Simulation summary

1. Si-O cleavage by aqueous HF/H$_{3}$PO$_{4}$ in a Si(OH)$_{2}$F-OSiH$_{3}$ cluster representing SiO$_{2}$, with 3 extra water molecules treated explicitly, 1 mol L⁻¹ preassembled etchant, via an associative pathway: ωB97M-V/SMD//B3LYP-D4 (remark: this method missed its lab check; the change with temperature is unreliable) Gibbs free energy barrier at 80 °C (largest rise from the reactants or any preceding minimum) 57.7 kJ/mol, lg(k/s⁻¹) per bond from Eyring theory at 80 °C and c(preassociated etchant) = 1 mol/L 4.3, Gibbs free energy barrier at 160 °C (largest rise from the reactants or any preceding minimum) 74.9 kJ/mol, lg(k/s⁻¹) per bond from Eyring theory at 160 °C and c(preassociated etchant) = 1 mol/L 3.9
2. aqueous cleavage of the Ge-Si bond of Ge(OSiH3)2(SiH3)-SiH3 (a cluster model of SiGe under its native oxide) by HF, extra explicit waters: 3, etchant: 1 M, mechanism: associative: ωB97M-V/SMD//B3LYP-D4 (remark: this method missed its lab check; the change with temperature is unreliable; ωB97M-V's barriers for Ge and SiGe are far above those from measured etch rates) Gibbs free energy barrier at 80 °C (largest rise from the reactants or any preceding minimum) 165.6 kJ/mol, log₁₀(k$_{TST}$/s⁻¹) per bond (80 °C, [etchant] = 1 M) -11.6
3. aqueous cleavage of the Si-N bond of Si(OH)3-NH2 (a cluster model of silicon nitride) by water (helped by acetic acid), extra explicit waters: 3, etchant: 1 M, mechanism: associative: ωB97M-V/SMD//B3LYP-D4 (remark: this method missed its lab check; the change with temperature is unreliable; ωB97M-V's Si-N barriers are far below those from measured etch rates) Gibbs free energy barrier at 80 °C (largest rise from the reactants or any preceding minimum) 28.3 kJ/mol, log₁₀(k$_{TST}$/s⁻¹) per bond (80 °C, [etchant] = 1 M) 8.7
4. aqueous reaction in which water, with the aid of H$_{3}$PO$_{4}$, breaks the Si-Cl bond on post-halogen-etch silicon (modeled as the cluster Si(SiH$_{3}$)$_{3}$-Cl), extra explicit waters: 3, etchant: 1 M, mechanism: associative: ωB97M-V/SMD//B3LYP-D4 (remark: this method missed its lab check; the change with temperature is unreliable) Gibbs free energy barrier at 80 °C (largest rise from the reactants or any preceding minimum) 46.8 kJ/mol, log₁₀(k$_{TST}$/s⁻¹) per bond (80 °C, [etchant] = 1 M) 5.9, Gibbs free energy barrier at 160 °C (largest rise from the reactants or any preceding minimum) 63.5 kJ/mol, log₁₀(k$_{TST}$/s⁻¹) per bond (160 °C, [etchant] = 1 M) 5.3
5. aqueous cleavage of the Si-C bond of Si(OH)3-CH2SiH3 (a cluster model of SiC or SiCO) by water (helped by ethylenediamine), extra explicit waters: 3, etchant: 1 M, mechanism: associative: ωB97M-V/SMD//B3LYP-D4 (remark: this method missed its lab check; the change with temperature is unreliable) Gibbs free energy barrier at 80 °C (largest rise from the reactants or any preceding minimum) 128.9 kJ/mol, log₁₀(k$_{TST}$/s⁻¹) per bond (80 °C, [etchant] = 1 M) -6.2
6. SiF$_{3}$-SnH$_{3}$ + H$_{2}$O$_{2}$ reaction in water (Si–Sn bond oxidation, cluster model of SiGeSn), 1 M etchant, +3 explicit H2O, multi-step oxidation: ωB97M-V/SMD//B3LYP-D4 (remark: this method missed its lab check; the change with temperature is unreliable) Gibbs free energy barrier at 80 °C (largest rise from the reactants or any preceding minimum) 83.3 kJ/mol, log₁₀(k$_{TST}$/s⁻¹) per bond (80 °C, [etchant] = 1 M) 0.5
7. aqueous Si–Ge hydrolysis (cluster: SiH$_{2}$(GeH$_{3}$)-GeH$_{3}$, model for: SiGe, reagent: H2O, assisting species: HF), 3 additional explicit water molecules, 1 M etchant, direct pathway without adduct formation: ωB97M-V/SMD//B3LYP-D4 (remark: this method missed its lab check; the change with temperature is unreliable; ωB97M-V's barriers for Ge and SiGe are far above those from measured etch rates) Gibbs free energy barrier at 80 °C (largest rise from the reactants or any preceding minimum) 134.5 kJ/mol, log₁₀(k$_{TST}$/s⁻¹) per bond (80 °C, [etchant] = 1 M) -7.0
8. OH⁻-induced splitting of In(OH)$_{2}$(H$_{2}$O)-PH$_{2}$ (InP model cluster) at its In–P bond under aqueous conditions, hydrolytic pathway, 1 M etchant, 3 added explicit waters: ωB97M-V/SMD//B3LYP-D4 (remark: this method missed its lab check; the change with temperature is unreliable; the metal has fewer neighbors than in many solids, so may react far more easily than its film; the metal may hold too few waters; ωB97M-V's barriers on metals are below measured ones) Gibbs free energy barrier at 80 °C (largest rise from the reactants or any preceding minimum) 115.2 kJ/mol, log₁₀(k$_{TST}$/s⁻¹) per bond (80 °C, [etchant] = 1 M) -4.2
9. aqueous-phase reaction of F⁻/NH$_{4}$⁺ with the low-k OSG model cluster Si(OSiH$_{3}$)$_{3}$–CH$_{3}$ that breaks the Si–C bond, direct reaction with 1 M pre-associated etchant without forming an adduct, 3 extra explicit solvent waters: ωB97M-V/SMD//B3LYP-D4 (remark: this method missed its lab check; the change with temperature is unreliable) Gibbs free energy barrier at 80 °C (largest rise from the reactants or any preceding minimum) 189.1 kJ/mol, lg(k/s⁻¹) per bond from Eyring theory at 80 °C and c(preassociated etchant) = 1 mol/L -15.1
10. the aqueous cleavage of the Zr-O bond of Zr(OH)3-OZr(OH)3 (a cluster model of ZrO2) by two HF, 3 further explicit waters, etchant at 1 mol/L, its parts already together, a path on which the metal first binds the new group: ωB97M-V/SMD//B3LYP-D4 (remark: this method missed its lab check; the change with temperature is unreliable; the metal has fewer neighbors than in many solids, so may react far more easily than its film; the metal may hold too few waters; ωB97M-V's barriers on metals are below measured ones; forms with a further bridge, which can be much lower, were left out) Gibbs free energy barrier at 80 °C (largest rise from the reactants or any preceding minimum) 57.8 kJ/mol, lg(k/s⁻¹) per bond from Eyring theory at 80 °C and c(preassociated etchant) = 1 mol/L 4.3
11. aqueous cleavage of the Ge-O bond of GeH2(GeH3)-OH (a cluster model of germanium) by HF2⁻, extra explicit waters: 3, etchant: 1 M, mechanism: associative: ωB97M-V/SMD//B3LYP-D4 (remark: this method missed its lab check; the change with temperature is unreliable; rough, as its top isn't a saddle) Gibbs free energy barrier at 80 °C (largest rise from the reactants or any preceding minimum) 63.9 kJ/mol, log₁₀(k$_{TST}$/s⁻¹) per bond (80 °C, [etchant] = 1 M) 3.4
12. breaking of the boron–oxygen bond of B(OH)F–OSi(OH)$_{3}$, a molecular model of borosilicate glass, by solvent water, pure water, 3 explicit water molecules added, via the associative pathway: ωB97M-V/SMD//B3LYP-D4 (remark: this method missed its lab check; the change with temperature is unreliable) Gibbs free energy barrier at 80 °C (largest rise from the reactants or any preceding minimum) 39.0 kJ/mol, decadic logarithm of the Eyring–Polanyi rate per bond in s⁻¹ at 80 °C in neat water 7.1, Gibbs free energy barrier at 160 °C (largest rise from the reactants or any preceding minimum) 53.6 kJ/mol, decadic logarithm of the Eyring–Polanyi rate per bond in s⁻¹ at 160 °C in neat water 6.5
13. Ga–O bond cleavage in Ga(OH)F(H$_{2}$O)-OGa(OH)$_{2}$(H$_{2}$O) (a cluster model of Ga$_{2}$O$_{3}$) by F⁻ in aqueous solution, 3 added explicit waters, c(etchant) = 1 mol/L, via initial addition of the new group to the metal: ωB97M-V/SMD//B3LYP-D4 (remark: this method missed its lab check; the change with temperature is unreliable; the metal has fewer neighbors than in many solids, so may react far more easily than its film; the metal may hold too few waters; ωB97M-V's barriers on metals are below measured ones; forms with a further bridge, which can be much lower, were left out) Gibbs free energy barrier at 80 °C (largest rise from the reactants or any preceding minimum) 27.9 kJ/mol, log₁₀(k$_{TST}$/s⁻¹) per bond (80 °C, [etchant] = 1 M) 8.7
14. aqueous cleavage of the Si-O bond of Si(OSiH3)2(SiH3)-OSiH3 (a cluster model of silicon's native oxide) by acid hydrolysis with H3O⁺, extra explicit waters: 3, etchant: 1 M, mechanism: associative: ωB97M-V/SMD//B3LYP-D4 (remark: this method missed its lab check; the change with temperature is unreliable; probably too high, as the hydronium must stay beside the bond) Gibbs free energy barrier at 80 °C (largest rise from the reactants or any preceding minimum) 108.6 kJ/mol, log₁₀(k$_{TST}$/s⁻¹) per bond (80 °C, [etchant] = 1 M) -3.2, Gibbs free energy barrier at 160 °C (largest rise from the reactants or any preceding minimum) 125.3 kJ/mol, log₁₀(k$_{TST}$/s⁻¹) per bond (160 °C, [etchant] = 1 M) -2.2
15. the aqueous cleavage of the Ge-O bond of Ge(OH)3-OGeH3 (a cluster model of GeO2) by HCl, 3 further explicit waters, etchant at 1 mol/L, its parts already together, associative path: ωB97M-V/SMD//B3LYP-D4 (remark: this method missed its lab check; the change with temperature is unreliable) Gibbs free energy barrier at 80 °C (largest rise from the reactants or any preceding minimum) 35.7 kJ/mol, lg(k/s⁻¹) per bond from Eyring theory at 80 °C and c(preassociated etchant) = 1 mol/L 7.6
16. the aqueous cleavage of the Ge-Sn bond of Ge(OH)3-SnH3 (a cluster model of GeSn) by HF2⁻, 3 further explicit waters, etchant at 1 mol/L, associative path: ωB97M-V/SMD//B3LYP-D4 (remark: this method missed its lab check; the change with temperature is unreliable) Gibbs free energy barrier at 80 °C (largest rise from the reactants or any preceding minimum) 121.3 kJ/mol, log₁₀(k$_{TST}$/s⁻¹) per bond (80 °C, [etchant] = 1 M) -5.1
17. Si–Si bond breaking by F⁻ attack on SiH$_{2}$F-SiH$_{3}$ in water (cluster model for Si), extra explicit waters: 3, etchant: 1 M, mechanism: associative: ωB97M-V/SMD//B3LYP-D4 (remark: this method missed its lab check; the change with temperature is unreliable; rough, as its top isn't a saddle) Gibbs free energy barrier at 80 °C (largest rise from the reactants or any preceding minimum) 69.4 kJ/mol, log₁₀(k$_{TST}$/s⁻¹) per bond (80 °C, [etchant] = 1 M) 2.6
18. NH$_{3}$-induced splitting of In(OH)$_{2}$(H$_{2}$O)-OIn(OH)$_{2}$(H$_{2}$O) (In$_{2}$O$_{3}$ model cluster) at its In–O bond under aqueous conditions, 3 added explicit waters, c(etchant) = 1 mol/L, via initial addition of the new group to the metal: ωB97M-V/SMD//B3LYP-D4 (remark: this method missed its lab check; the change with temperature is unreliable; the metal has fewer neighbors than in many solids, so may react far more easily than its film; the metal may hold too few waters; ωB97M-V's barriers on metals are below measured ones; forms with a further bridge, which can be much lower, were left out) Gibbs free energy barrier at 80 °C (largest rise from the reactants or any preceding minimum) 44.7 kJ/mol, log₁₀(k$_{TST}$/s⁻¹) per bond (80 °C, [etchant] = 1 M) 6.3
19. cleavage of the Si–N bond of the silicon nitride cluster model Si(NH$_{2}$)$_{2}$(OH)-NHSiH$_{3}$ by H$_{2}$SO$_{4}$ in aqueous solution, with 3 extra water molecules treated explicitly, 1 mol L⁻¹ preassembled etchant, via an associative pathway: ωB97M-V/SMD//B3LYP-D4 (remark: this method missed its lab check; the change with temperature is unreliable; probably overstates the barrier, as another protonated group would leave first; ωB97M-V's Si-N barriers are far below those from measured etch rates) Gibbs free energy barrier at 80 °C (largest rise from the reactants or any preceding minimum) 39.2 kJ/mol, lg(k/s⁻¹) per bond from Eyring theory at 80 °C and c(preassociated etchant) = 1 mol/L 7.1, Gibbs free energy barrier at 160 °C (largest rise from the reactants or any preceding minimum) 40.5 kJ/mol, lg(k/s⁻¹) per bond from Eyring theory at 160 °C and c(preassociated etchant) = 1 mol/L 8.1
20. GeH$_{3}$-SiH$_{3}$ + H$_{2}$O$_{2}$ reaction in water (Ge–Si bond oxidation, cluster model of SiGe), 1 M etchant, +3 explicit H2O, multi-step oxidation: ωB97M-V/SMD//B3LYP-D4 (remark: this method missed its lab check; the change with temperature is unreliable; ωB97M-V's barriers for Ge and SiGe are far above those from measured etch rates) Gibbs free energy barrier at 80 °C (largest rise from the reactants or any preceding minimum) 148.0 kJ/mol, log₁₀(k$_{TST}$/s⁻¹) per bond (80 °C, [etchant] = 1 M) -9.0
21. In(OH)$_{2}$(H$_{2}$O)-SbH$_{2}$ + H$_{2}$O$_{2}$ reaction in water (In–Sb bond oxidation, cluster model of InSb), 1 M etchant, +3 explicit H2O, multi-step oxidation: ωB97M-V/SMD//B3LYP-D4 (remark: this method missed its lab check; the change with temperature is unreliable; probably too high, as this functional overestimates saddles with a long O-O bond; the metal has fewer neighbors than in many solids, so may react far more easily than its film; the metal may hold too few waters; ωB97M-V's barriers on metals are below measured ones) Gibbs free energy barrier at 80 °C (largest rise from the reactants or any preceding minimum) 124.4 kJ/mol, log₁₀(k$_{TST}$/s⁻¹) per bond (80 °C, [etchant] = 1 M) -5.5
22. HF-induced Si–Si bond scission in the silicon model cluster SiF$_{3}$–SiH$_{3}$ in the aqueous phase, extra explicit waters: 3, etchant: 1 M, mechanism: associative: ωB97M-V/SMD//B3LYP-D4 (remark: this method missed its lab check; the change with temperature is unreliable; a lower path may exist) Gibbs free energy barrier at 80 °C (largest rise from the reactants or any preceding minimum) 111.3 kJ/mol, log₁₀(k$_{TST}$/s⁻¹) per bond (80 °C, [etchant] = 1 M) -3.6
23. Si-N bond breaking by H2O (H$_{3}$PO$_{4}$-assisted, aqueous, Si3N4 cluster model Si(NH$_{2}$)(OH)$_{2}$-NH$_{2}$), extra explicit waters: 3, etchant: 1 M, mechanism: associative: ωB97M-V/SMD//B3LYP-D4 (remark: this method missed its lab check; the change with temperature is unreliable; ωB97M-V's Si-N barriers are far below those from measured etch rates) Gibbs free energy barrier at 80 °C (largest rise from the reactants or any preceding minimum) 30.2 kJ/mol, log₁₀(k$_{TST}$/s⁻¹) per bond (80 °C, [etchant] = 1 M) 8.4, Gibbs free energy barrier at 160 °C (largest rise from the reactants or any preceding minimum) 30.0 kJ/mol, log₁₀(k$_{TST}$/s⁻¹) per bond (160 °C, [etchant] = 1 M) 9.3
24. Si–Si bond cleavage in the silicon cluster model Si(SiH$_{3}$)(OH)$_{2}$-SiH$_{3}$ by OH⁻ in the presence of N(CH$_{3}$)$_{4}$⁺ in aqueous solution, with 3 extra water molecules treated explicitly, 1 mol L⁻¹ preassembled etchant, via an associative pathway: ωB97M-V/SMD//B3LYP-D4 (remark: this method missed its lab check; the change with temperature is unreliable) Gibbs free energy barrier at 80 °C (largest rise from the reactants or any preceding minimum) 55.1 kJ/mol, lg(k/s⁻¹) per bond from Eyring theory at 80 °C and c(preassociated etchant) = 1 mol/L 4.7